DFT results

Calculations on the (110) surface of Ba2Pt3 (Cmce) (9.7 Å film) with HSE06 (remark: doubtful: it includes the strain energy of another functional's geometry) yield a surface formation energy of 0.9 J m⁻².

Calculations on the (311) surface of Pd (Fm-3m) (8.2 Å film) with CHGNet 0.3.0 (machine-learned potential) yield a surface formation energy of 1.2 J m⁻². In experiments on Pd (fcc, Fm-3m), the mean surface energy is 2.1 J/m².

With BEEF-vdW, we obtain for a (11-20)-oriented surface of ordered Cd0.75Zn0.25S (R3m) (10.1 Å thick) (remark: doubtful: it includes the strain energy of another functional's geometry) a surface formation energy of 0.4 J m⁻².

Calculations on the (11-20) surface of LaRh2CoGa4 (R-3m) (6.2 Å film) with r²SCAN yield a surface formation energy of 1.4 J m⁻².